Q: What does HISS give for Hf2Co4MgZn (space group #38)?
A: The electronic density of states near the Fermi level (within about 0.2 eV) is 0.046 states/eV per atom.

Task: estimate the r2SCAN result for Pb4ZnSeTe4 (space group #160).
Answer: computed band-gap energy 0.87 eV

Task: estimate the vdW-DF result for Au5AgSb (space group #123).
Answer: electronic density of states near the Fermi level (within about 0.2 eV) 0.410 states/eV per atom

Q: What does vdW-DF-cx give for C24H20ClNO2Se2 (space group #2) (remark: doubtful)?
A: The hole effective mass (harmonic mean over directions) is 5.715 m₀.

Q: What does PBEsol give for HgAlSbSe (space group R3m)?
A: The formation energy per atom is -0.24 eV atom⁻¹.

Task: estimate the HSE06+D3(BJ) result for TiTa2S2Se4 (space group P3m1).
Answer: electronic density of states near the Fermi level (within about 0.2 eV) 0.445 states/eV per atom

Task: estimate the PET-MAD-S 1.6 (machine-learned potential) result for Nb3InN (space group #63).
Answer: polycrystalline shear modulus in the Voigt-Reuss-Hill approximation 60.91 GPa, Young's modulus E in the Hill approximation 159.5 GPa, ν (Hill average) 0.309, longitudinal sound velocity vl (polycrystalline) 5.118 km/s, speed of sound (shear waves, polycrystal) 2.691 km/s and ΘD (elastic) 354.9 K

Q: What does HSE06 give for V2NbCu3 (space group #123)?
A: The C33 is 236.5 GPa, the C44 is 104.4 GPa, the ν (Hill average) is 0.349, the longitudinal sound velocity vl (polycrystalline) is 5.516 km/s, the speed of sound (shear waves, polycrystal) is 2.657 km/s and the ΘD (elastic) is 375.4 K.

Task: estimate the PBEsol result for 2H-YCuO2 (space group P63/mmc) (+2.4% biaxial strain in the (10-10) plane, other dimensions held) (remark: doubtful).
Answer: hole effective mass (harmonic mean over directions) 4.500 m₀

Q: What does PBEsol give for LaBiTe (space group P4/nmm)?
A: The formation energy per atom is -1.24 eV atom⁻¹.

Q: What does LAK give for KLaHf2O6 (space group #38) (relaxed from the Cm phase) (remark: doubtful: it includes the strain energy of another functional's geometry)?
A: The formation energy per atom is -3.69 eV atom⁻¹.

Q: What does PBEsol+DMFT give for CrAl8 (space group #139)?
A: The maximum long-time d-shell magnetic moment in the paramagnetic phase is 2.262 μB and the maximum short-time (τ = 0) d-shell moment is 2.873 μB.

Task: estimate the PBEsol result for KCaPO4 (space group #14).
Answer: mean distance between the Ca site and its first-shell neighbors 2.260 angstrom

Task: estimate the HSEsol result for Sr2CdSb2 (space group Cmc21).
Answer: computed Eg (direct) 1.211 eV

Task: estimate the PBEsol result for Pb3SnSe2Te2 (space group #123).
Answer: average volume per atom 30.5 A^3/atom

Task: estimate the r2SCAN result for Eu3Mg4Y (space group #123).
Answer: formation energy per atom -0.10 eV atom⁻¹

Q: What does BEEF-vdW give for FeCoAl2 (space group #141) (remark: doubtful: it includes the strain energy of another functional's geometry)?
A: The energy per atom referenced to the P4/mmm-ordered phase with 33% unlike pairs is -2.419 meV/atom.

Task: estimate the rMS-RPBEl result for Cd2Nb2O7 (space group #12) (remark: doubtful).
Answer: hole effective mass (harmonic mean over directions) 1.826 m₀

Q: What does BLYP give for Ba4BiO6 (space group #167) (+1.2% equibiaxial strain in (10-10))?
A: The electronic density of states near the Fermi level (within about 0.4 eV) is 0.236 states/eV per atom.

Task: estimate the r2SCAN result for ZnAl2SnN4 (space group #1).
Answer: average volume per atom 11.9 A^3/atom

Q: What does r2SCAN give for TaNbIr6 (space group P-6m2) (+4.5% biaxial strain in the (0001) plane)?
A: The strain perpendicular to the (0001) plane is -2.550 %.

Task: estimate the r2SCAN result for Cs2MgGe (space group #63) (with the lattice vectors of Cs2MgPb).
Answer: K0 5 GPa

Q: What does HSE06 give for Ta3NbW2Co2 (space group #25) (with the lattice vectors of Ta3NbW2Ru2)?
A: The electronic density of states near the Fermi level (within about 0.2 eV) is 0.540 states/eV per atom, the spin polarisation in the vicinity of the Fermi level is 53.60 % and the maximum local spin moment is 1.878 μB.

Task: estimate the r2SCAN result for Nb2W3Ni (space group #5) (at a pressure of 8 GPa).
Answer: average volume per atom 15.5 A^3/atom